Calculations on BaMgAg2 (R-3m) with r2SCAN yield a spectral reflectance R(λ) at 450 nm of 53 %, a spectral reflectance R(λ) at 550 nm of 66 %, a spectral reflectance R(λ) at 633 nm of 70 % and a spectral reflectance R(λ) at 650 nm of 70 %.
With r2SCAN, we obtain for Ba3Ga5 (P63/mmc) a spectral reflectance R(λ) at 450 nm of 52 %, a spectral reflectance R(λ) at 550 nm of 53 %, a spectral reflectance R(λ) at 633 nm of 52 % and a spectral reflectance R(λ) at 650 nm of 51 %.
With r2SCAN, we obtain for Ba2SmReO6 (Fm-3m) a spectral reflectance R(λ) at 450 nm of 14 %, a spectral reflectance R(λ) at 550 nm of 10 %, a spectral reflectance R(λ) at 633 nm of 6 % and a spectral reflectance R(λ) at 650 nm of 5 %.
With r2SCAN, we obtain for Mg$_{2}$Rh$_{3}$In$_{3}$ (Immm, #71) a spectral reflectance R(λ) at 450 nm of 45 %, a spectral reflectance R(λ) at 550 nm of 48 %, a spectral reflectance R(λ) at 633 nm of 52 % and a spectral reflectance R(λ) at 650 nm of 52 %.
Calculations on CoNbTe$_{5}$ (Cmcm, #63) with r²SCAN+rVV10 yield a spectral reflectance R(λ) at 450 nm of 42 %, a spectral reflectance R(λ) at 550 nm of 43 %, a spectral reflectance R(λ) at 633 nm of 44 % and a spectral reflectance R(λ) at 650 nm of 44 %.
With r2SCAN, we obtain for Mg$_{2}$Ag$_{8}$Al (Immm, #71) a spectral reflectance R(λ) at 450 nm of 63 %, a spectral reflectance R(λ) at 550 nm of 82 %, a spectral reflectance R(λ) at 633 nm of 87 % and a spectral reflectance R(λ) at 650 nm of 88 %.
With r2SCAN, we obtain for LaPtZn$_{2}$Si (Imm2, #44) a spectral reflectance R(λ) at 450 nm of 43 %, a spectral reflectance R(λ) at 550 nm of 48 %, a spectral reflectance R(λ) at 633 nm of 55 % and a spectral reflectance R(λ) at 650 nm of 58 %.
With r2SCAN, we obtain for CaFe$_{3}$Si$_{2}$ (P6$_{3}$/mmc, #194) a spectral reflectance R(λ) at 450 nm of 44 %, a spectral reflectance R(λ) at 550 nm of 48 %, a spectral reflectance R(λ) at 633 nm of 57 % and a spectral reflectance R(λ) at 650 nm of 59 %.
Calculations on BaAuAs (P63/mmc) with r²SCAN+rVV10 yield a spectral reflectance R(λ) at 450 nm of 40 %, a spectral reflectance R(λ) at 550 nm of 48 %, a spectral reflectance R(λ) at 633 nm of 42 % and a spectral reflectance R(λ) at 650 nm of 41 %.
With r2SCAN, we obtain for NiPt$_{2}$Sn$_{4}$ (R-3m, #166) a spectral reflectance R(λ) at 450 nm of 60 %, a spectral reflectance R(λ) at 550 nm of 57 %, a spectral reflectance R(λ) at 633 nm of 58 % and a spectral reflectance R(λ) at 650 nm of 58 %.
Calculations on Ti2CuZn (P4/mmm) with r2SCAN yield a spectral reflectance R(λ) at 450 nm of 48 %, a spectral reflectance R(λ) at 550 nm of 49 %, a spectral reflectance R(λ) at 633 nm of 46 % and a spectral reflectance R(λ) at 650 nm of 46 %.
With r²SCAN+rVV10, we obtain for SrBi3 (C2/m) a spectral reflectance R(λ) at 450 nm of 59 %, a spectral reflectance R(λ) at 550 nm of 58 %, a spectral reflectance R(λ) at 633 nm of 57 % and a spectral reflectance R(λ) at 650 nm of 56 %.
Calculations on V$_{4}$AlC$_{2}$S (P-6m2, #187) with r2SCAN yield a spectral reflectance R(λ) at 450 nm of 49 %, a spectral reflectance R(λ) at 550 nm of 49 %, a spectral reflectance R(λ) at 633 nm of 48 % and a spectral reflectance R(λ) at 650 nm of 48 %.
Calculations on La$_{2}$EuSi$_{2}$ (P4/mbm, #127) with r2SCAN yield a spectral reflectance R(λ) at 450 nm of 45 %, a spectral reflectance R(λ) at 550 nm of 46 %, a spectral reflectance R(λ) at 633 nm of 50 % and a spectral reflectance R(λ) at 650 nm of 50 %.
With r2SCAN, we obtain for Ag$_{9}$Au$_{2}$Sn (P4/mmm, #123) a spectral reflectance R(λ) at 450 nm of 76 %, a spectral reflectance R(λ) at 550 nm of 83 %, a spectral reflectance R(λ) at 633 nm of 86 % and a spectral reflectance R(λ) at 650 nm of 86 %.
Calculations on BaCuBiSb (P4/nmm) with r²SCAN+rVV10 yield a spectral reflectance R(λ) at 450 nm of 36 %, a spectral reflectance R(λ) at 550 nm of 30 %, a spectral reflectance R(λ) at 633 nm of 46 % and a spectral reflectance R(λ) at 650 nm of 50 %.